| Compound | Case | Method | Change in the cell's outward dipole (at the transition state, from the surface before the step) [e Å] | Hirshfeld charge of the reacting O atom (at the transition state) [e] | Hirshfeld charge of the reacting H atom (at the transition state) [e] | Change in the cell's outward dipole (with the products adsorbed, from the surface before the step) [e Å] |
|---|---|---|---|---|---|---|
| (110) surface of silicon with every outermost atom terminated by a single hydrogen atom | etch step (*Si)(*SiH)2Si(OH) + H2O(g) → (*Si)(*SiH)Si(OH)2 + *SiH2 (H2O breaking the Si-Si chain bond), 1.25 nm² supercell | r2SCAN+rVV10 | 0.18 | -0.25 | 0.02 | 0.02 |